With r²SCAN+rVV10, we obtain for K3TiCl7 (#8) a distance to the next valence band of 0.08 eV.
Calculations on NaNbB4 (P6/mmm) with r²SCAN yield a formation energy of -0.42 eV per atom.
With r²SCAN, we obtain for Ca5Mo2N7 (#2) an elastic constant (C11) of 165 GPa, an elastic constant (C12) of 48.1 GPa, an elastic constant (C13) of 55.8 GPa, an elastic constant (C22) of 153 GPa, an elastic constant (C23) of 56.3 GPa and an elastic constant (C33) of 143 GPa.
With r²SCAN+rVV10, we obtain for Ag3(CO3)2 (#2) an elastic constant (C24) of 14.6 GPa, an elastic constant (C25) of 3.0 GPa, an elastic constant (C26) of 12.4 GPa, an elastic constant (C34) of 22.4 GPa, an elastic constant (C35) of 6.0 GPa and an elastic constant (C36) of 21.6 GPa.
Calculations on C15H12N4O4 (#2) with r²SCAN with spin–orbit coupling yield a r2SCAN gap with the coupling of 2.61 eV.
Calculations on Ca3Ag4Al4 (I-43m) with r²SCAN yield a permittivity at 633 nm (ε1) of -6.2 and a permittivity at 633 nm (ε2) of 24.
With r²SCAN, we obtain for CaLa2Y2 (#166) a largest spin moment within a sphere of 0.06 μB.
With r²SCAN, we obtain for Ba3YIn2O6 (#164) a nearest neighbours (In–O) of 2.10 Å, a nearest neighbours (Y–O) of 2.23 Å and a nearest neighbours (Ba–O) of 2.82 Å.